Simulation summary

With r2SCAN+rVV10//rev-vdW-DF2, we obtain for the decomposition of surface-bound MoO2Br2 to surface-bound MoOBr2 and O on Mo(110) already carrying 6.2 O adatoms per nm² (periodic surface cell of 1.12 square nanometres) (remark: the same calculation in rev-vdW-DF2 missed its lab check on clean surfaces' barriers; the layer rearranges into a higher form than its reference, and a lower one may exist; it may split as it lands) an activation energy from the adsorbed reactant of 0.59 eV.
Calculations on CH2CH(CH2)O* → CH2CHCH2* + O* on Rh(211) with r2SCAN+rVV10//rev-vdW-DF2 (remark: the same calculation in rev-vdW-DF2 missed its lab check; the slab's lower magnetic state isn't used) yield an activation energy from the adsorbed reactant of 0.29 eV.
With rev-vdW-DF2, we obtain for the surface reaction CH3CHCH2* → CH3CHCH* + H* on the Ni-terminated δ-Ni2Si(100) surface (axes b < a < c) (remark: this method missed its lab check) an activation energy from the adsorbed reactant of 0.93 eV and a transition-state level on the energy profile, with the gas-phase reactant as zero of -0.45 eV.
With RPBE//rev-vdW-DF2, we obtain for the reaction Co(CH3CH(CH2)CH3)Cl* → CoCl* + CH3CH(CH2)CH3* on Al/Co-terminated CoAl(110) (remark: the program warned about an electronic state; the top lies below the separated reactants or products) an activation energy from the adsorbed reactant of -0.06 eV.
Calculations on BH2Cl* → BH2* + Cl* on Ru(0001) with rev-vdW-DF2 (remark: this method missed its lab check) yield an activation energy from the adsorbed reactant of 0.31 eV and a transition-state level on the energy profile, with the gas-phase reactant as zero of -2.33 eV.
With r2SCAN+rVV10//rev-vdW-DF2, we obtain for C2H4* → CH2CH* + H* on Ir(111) precovered with 3.9 C/nm² (periodic surface cell of 1.03 square nanometres) (remark: the same calculation in rev-vdW-DF2 missed its lab check on clean surfaces' barriers; the search may have missed a lower arrangement of the layer) an activation energy from the adsorbed reactant of 0.38 eV and a coverage-induced shift of the transition-state energy from its clean-surface value, both relative to the gas phase of 0.43 eV.
With rev-vdW-DF2, we obtain for the bond-breaking step that turns adsorbed CH3CH(CH2)CH3 into adsorbed CH3C(CH2)CH3 plus hydrogen adatom on Al/Ni-terminated NiAl(110) (remark: this method missed its lab check) an activation energy from the adsorbed reactant of 0.66 eV.
Calculations on the reaction Al(iPr-amd)(C2H5)2* → Al(C2H5)2* + iPr-amd* on Al-terminated θ-CuAl2(001) (iPr-amd: N,N'-diisopropylacetamidinate) with optB88-vdW//rev-vdW-DF2 (remark: the same calculation in rev-vdW-DF2 missed its lab check; the saddle has no imaginary mode on a rigid slab; DFT didn't follow the whole path) yield an activation energy from the adsorbed reactant of 0.79 eV and a transition-state level on the energy profile, with the gas-phase reactant as zero of -0.40 eV.
With optB88-vdW//rev-vdW-DF2, we obtain for the bond-breaking step that turns adsorbed Ti(NH2)I4 into adsorbed Ti(NH)I4 plus hydrogen adatom on N/Ti-terminated TiN(100) (remark: the same calculation in rev-vdW-DF2 missed its lab check) an activation energy from the adsorbed reactant of 1.26 eV.
Calculations on the reaction H2* → 2 H* on Ni/Si-terminated NiSi(111) precovered with 5.2 H per nm² (1.16 nm² cell) with r2SCAN+rVV10//rev-vdW-DF2 (remark: the same calculation in rev-vdW-DF2 missed its lab check on clean surfaces' barriers; the layer rearranges into a higher form than its reference, and a lower one may exist; the search may have missed a lower arrangement of the layer) yield an activation energy from the adsorbed reactant of 0.56 eV, a reverse activation barrier from the separately adsorbed products of 0.50 eV and a transition-state level on the energy profile, with the gas-phase reactant as zero of 0.37 eV.
Calculations on the reaction CH2OH* → CHOH* + H* on Si-terminated NiSi2(111) with RPBE//rev-vdW-DF2 yield an activation energy from the adsorbed reactant of 1.51 eV.
Calculations on the reaction Mo((CH3)3CNH)(NH2)* → Mo((CH3)3CNH2)(NH)* on Mo/N-terminated β-Mo2N(001) with RPBE//rev-vdW-DF2 (remark: the program warned about an electronic state) yield an activation energy from the adsorbed reactant of 1.74 eV.
With rev-vdW-DF2, we obtain for CHCHCHCHCHC* → CHCHCCHCHC* + H* on C49 TiSi2(021) (Si-terminated, a < c < b setting) (remark: this method missed its lab check; the barrier may be far too high, as the path may not begin at the reactant's lowest pose) an activation energy from the adsorbed reactant of 0.70 eV.
Calculations on the reaction AlCpI2* → AlCpI* + I* on Al-terminated Al3Ta(110) with rev-vdW-DF2 (remark: this method missed its lab check; the top lies below the separated reactants or products) yield an activation energy from the adsorbed reactant of 0.25 eV and a transition-state level on the energy profile, with the gas-phase reactant as zero of -2.35 eV.